Computed values

With WC, we obtain for CsKMgPb in P21/m a calculated bandgap of 0.00 eV.